Calculated properties

| formula | space group | method | remark | computed absorption onset energy minus bandgap [eV] | E$_{onset}$ (direct absorption, α = 10/μm) [eV] | direct absorption coefficient at 589 nm [per μm] | ideal solar cell efficiency η (thickness L = 0.5 μm, direct absorption) [%] |
|---|---|---|---|---|---|---|---|
| Ta3SeIBr6 | P3m1 | r2SCAN+rVV10 shifted to the HSE06 gap | - | 0.00 | 1.88 | 3.7 | 29.6 |
| Li$_4$TmY$_3$Te$_8$ | R$\bar{3}$m | r2SCAN+rVV10 shifted to the HSE06 gap | 4f levels left out | 1.21 | 2.91 | 0.020 | 4.2 |
| YMoN$_3$ | P2$_1$/m | r2SCAN shifted to the HSE06 gap | - | 0.13 | 2.74 | 0.00 | 14.0 |
| CsYP2Se4S3 | C2 | r2SCAN+rVV10 shifted to the HSE06 gap | - | 0.25 | 3.35 | 0.00 | 9.4 |